Calculated properties

HSE06 run on Ba2LaRuO6 (R-3), Pb substituting for Ru, 1 in 4 (remark: not the ground state) finished: computed largest E_g near the Fermi energy = 2.103 eV, computed energy gap between occupied and unoccupied states = 0.000 eV, net magnetic moment of the simulation cell (spin only) = 8 Bohr magnetons, maximum atom-resolved spin moment = 2.108 Bohr magnetons
HSE06 run on N5 Ta3 (Cmcm), Re(Ta) (site 2 of 2), 1 out of 18 (remark: doubtful) finished: computed largest E_g near the Fermi energy = 1.098 eV
HISS run on Cs4 Li1 Ni5 S8 (P1), mid pair (remark: doubtful) finished: computed largest E_g near the Fermi energy = 1.874 eV
HSE12s run on Hf1 S2 (Fd-3m), Va(Hf)[0], supercell size: 24 atoms (remark: doubtful: the cell, or its vacuum, may be too small for this result) finished: computed largest E_g near the Fermi energy = 1.861 eV, computed energy gap between occupied and unoccupied states = 1.861 eV; vs measured: undoped Hf1 S2 (P-3m1): band gap = 1.96 eV
HSE06 run on Cd2 Pb2 Se5 Sn1 (C2/m), Sn(Se)[0] (next to 6 Pb), supercell size: 30 atoms finished: computed largest E_g near the Fermi energy = 0.324 eV, computed energy gap between occupied and unoccupied states = 0.000 eV, maximum atom-resolved spin moment = 0.390 Bohr magnetons
MS0 run on Cd3 Hg1 S3 Se1 (Amm2), Hg(Se)[0], supercell size: 32 atoms (remark: doubtful: the moment doesn't fit the electron count, so bands are partly filled on this k-mesh) finished: computed largest E_g near the Fermi energy = 1.002 eV, computed energy gap between occupied and unoccupied states = 0.000 eV
HISS run on Ga1 N5 Sc2 Y2 (R-3m) finished: computed largest E_g near the Fermi energy = 1.850 eV, computed energy gap between occupied and unoccupied states = 1.850 eV
HSE06 run on Hg2 S5 Se1 Zn4 (P3m1) finished: computed largest E_g near the Fermi energy = 1.672 eV, computed energy gap between occupied and unoccupied states = 1.672 eV
evGW@r2SCAN run on Cd2 Mg2 S1 Te3 (C2) finished: computed largest E_g near the Fermi energy = 2.705 eV, computed energy gap between occupied and unoccupied states = 2.705 eV
r2SCAN run on Nb1 O5 V1 (Pnma), Sc(Nb), 1 out of 4 finished: computed largest E_g near the Fermi energy = 1.612 eV, computed energy gap between occupied and unoccupied states = 0.000 eV
HSE06 run on Ag2 Cr3 S8 Ta1 (P2/m), Va(Cr)[0] (site 1 of 2), supercell size: 28 atoms (remark: not the ground state; doubtful: the moment doesn't fit the electron count, so bands are partly filled on this k-mesh) finished: computed largest E_g near the Fermi energy = 0.709 eV, computed energy gap between occupied and unoccupied states = 0.000 eV, net magnetic moment of the simulation cell (spin only) = 12.25 Bohr magnetons, maximum atom-resolved spin moment = 3.048 Bohr magnetons
PBEsol run on Ca4BiTe2I (I4/mmm), Sn substituting for Bi, 1 in 4 (remark: doubtful) finished: computed largest E_g near the Fermi energy = 0.571 eV, computed energy gap between occupied and unoccupied states = 0.000 eV